| Formula | Case | Method | Remark | ΔG of the reactant complex vs. separated reactants (25 °C) [kJ/mol] | Gibbs free energy of the first transition state (Ga-N bond formation) relative to the separated reactants at 25 °C [kJ/mol] | Gibbs energy with respect to the infinitely separated reactants of the intermediate with the bond intact and a new group other than water coordinated to the metal at 25 °C [kJ/mol] | Free energy of the second transition state (Ga–N bond breaking) relative to the isolated reactants at 25 °C [kJ/mol] | Relative Gibbs energy of the post-reaction complex (25 °C, separated reactants as zero) [kJ/mol] |
|---|---|---|---|---|---|---|---|---|
| breaking of the Ga-N bond in a cluster model of GaN, Ga(OH)₂(H₂O)-NHGa(OH)₂(H₂O), on reaction with NH₃ in the aqueous phase | explicit solvation by 3 further H2O, 1 mol dm⁻³ etchant, mechanism in which the metal first coordinates the new ligand | r²SCAN-D4/SMD//B3LYP-D4 | this method missed its lab check; includes the metal's uptake of water; the metal may hold too few waters; forms with a further bridge, which can be much lower, were left out | -27.8 | 11.9 | -19.6 | 28.4 | -35.4 |